At the PBEsol level, Pb1 Sr1 Te2 (space group R-3m, No. 166) (on the lattice of SrCaTe2) shows a calculated E_gap of 1.4 eV. At the HSE06 level, Ba3Zn2Sb4 (space group C2/m) shows a calculated E_gap of 0.0 eV. According to BEEF-vdW, N4 Sc2 Ti3 (space group P-3m1, No. 164) has a calculated E_gap of 0.0 eV. At the PBEsol+DMFT level, P2 Sc1 Ti1 (space group R-3m, No. 166) (at 20 GPa) shows a calculated E_gap of 0.0 eV. Experimentally, unstrained B1 Mo1 (α, I41/amd) has a band gap of 0 eV (metallic, no gap). According to HSE06, B1 Mo1 (space group I4₁/amd, No. 141) (+0.8% biaxial strain in the (100) plane) has a calculated E_gap of 0.0 eV. According to TM, N2 Nb1 V1 (space group Pmm2, No. 25) (on the lattice of TaNbN2) has a calculated E_gap of 0.0 eV. According to r²SCAN, WN2 (space group P-6m2) (-2.4% biaxial strain in the (10-10) plane) has a calculated E_gap of 1.2 eV. When unstrained K (bcc, Im-3m) is measured, the band gap is 0 eV (a metal, no gap). According to AM05, K (space group Im-3m) (-2% biaxial strain in the (001) plane) has a calculated E_gap of 0.0 eV. According to optB88-vdW, MoAu2Ag (space group P4/mmm) has a calculated E_gap of 0.0 eV. At the HSE06 level, In1 N3 Sc2 (space group P-3m1, No. 164) (-3.6% biaxial strain in the (0001) plane) shows a calculated E_gap of 1.8 eV. At the PBEsol level, Pt4 Ru2 Sc1 Zr5 (space group I4mm, No. 107) shows a calculated E_gap of 0.0 eV. According to HSE06, Hf1 Mo3 Nb6 Zr2 (space group Cmmm, No. 65) has a calculated E_gap of 0.0 eV. According to DD-PBE0, F2 H5 N1 (space group Imm2, No. 44) has a calculated E_gap of 13.0 eV. At the DD-r²SCANH level, LiHfIrSn (space group F-43m) shows a calculated E_gap of 2.3 eV. According to AM05, V3Fe (space group Pm-3n) (-0.75% biaxial strain in the (001) plane) has a calculated E_gap of 0.0 eV. According to HSE06, F1 H2 Mg1 Rb1 (space group P4/mmm, No. 123) has a calculated E_gap of 3.8 eV. At the LDA level, O2 Te1 Y2 (space group I4/mmm, No. 139) (at 10 GPa) shows a calculated E_gap of 1.1 eV. According to HSE12s, Ba1 Bi2 O2 S3 Sr1 (space group Cm, No. 8) has a calculated E_gap of 2.2 eV. At the MS2 level, Al1 Nb1 O4 (space group I-4m2, No. 119) shows a calculated E_gap of 2.1 eV. According to r²SCAN+rVV10, In1 Nb6 Sn1 (space group Pm-3, No. 200) (+1% uniaxial strain along [001]) has a calculated E_gap of 0.0 eV. According to HISS, Ag2 Au1 Zn1 (space group P4/mmm, No. 123) has a calculated E_gap of 0.0 eV. At the HISS level, Bi1 F6 Hg1 Li1 (space group P3, No. 143) (+1% uniaxial strain along [0001], other dimensions held) shows a calculated E_gap of 5.5 eV. According to HSE06, N2 W1 Zr1 (space group P-6, No. 174) has a calculated E_gap of 0.0 eV. According to HSE06, Cl2 Fe2 O1 S2 Sr2 (space group I4/mmm, No. 139) (remark: doubtful) has a calculated E_gap of 1.8 eV.